First-principles data

compound & case & method & remark & result \\
\hline
the reactant complex of the gas-phase protolysis NiCl2 + (CH3)2NNH2 → Ni(CH3N(CH3)NH)Cl + HCl & triplet & ωB97X-D3(BJ) & - & d(Ni–Cl) for the bond broken by the reaction 2.19 Å; MBO(Ni–Cl) for the bond broken during the reaction 0.83; d(H–N) for the bond broken by the reaction 1.01 Å; MBO(H–N) for the bond broken during the reaction 0.96; d(Ni–N) for the bond formed by the reaction 2.05 Å; Mayer bond order of the new Ni–N bond made by the reaction 0.75 \\
transition state for the insertion reaction NiCl₂ + SiHCl → Ni(SiHCl₂)Cl in the gas phase & singlet path & ωB97X-D3(BJ) & spin-contaminated & Ni-Cl distance (breaking bond) 2.36 Å; Mayer bond order of the scissile nickel–chlorine bond 0.36; interatomic distance R(Ni-Si) of the incipient bond 2.36 Å; Mayer bond order of the forming Ni-Si bond 0.49; interatomic distance R(Si-Cl) of the incipient bond 2.09 Å; Mayer bond order of the forming Si-Cl bond 1.01 \\
gas-phase ligand exchange Ni(tmeda)Cl2 + Al(C2H5)3 → Ni(tmeda)(C2H5)Cl + Al(C2H5)2Cl & tmeda: tetramethylethylenediamine & ωB97X-D3(BJ) & - & Ni–Cl interatomic distance for the bond that reacts in the first reactant 2.21 Å; Mayer bond order of the first reactant's reacting nickel–chlorine bond 0.83; Ni partial charge in the first reactant (Hirshfeld scheme) 0.28 e; second reactant's reacting Al–C bond length 1.96 Å; MBO(Al–C) for the reacting bond in the second reactant 1.03; Hirshfeld (stockholder) charge of aluminum in the second reactant 0.57 e \\